crystal; space group; system; functional; remark; E_surf [J m-2]
Mg₃Gd; Fm-3m; (110) surface plane, slab thickness = 7.7 Å; MACE-MPA-0 (machine-learned potential); not the ground state; 0.75